Simulation summary

formula & space group & theory & formation enthalpy [eV/atom] \\
\hline
GaAl4B6 & #166 & DFT (LDA) & -0.04 \\
NaLiCa4Sb2O2 & P4/mmm & r2SCAN+rVV10 & -1.91 \\
Cs4CaMg2Br4Cl6 & Cmce & DFT (r2SCAN) & -2.21 \\
Fe2Co & #164 & DFT (r2SCAN) & -0.16 \\